Simulation summary

- YPt2Ni3 (No. 191), Lu-for-Y substitution, 1 in 6: HISS density of states within about 0.4 eV of the Fermi level 0.355 states/eV per atom
- Ag3Ni3TeO8 (C2/m): DFT (r2SCAN) density of states within about 0.4 eV of the Fermi level 0.212 states/eV per atom, largest spin moment on one atom 1.547 μB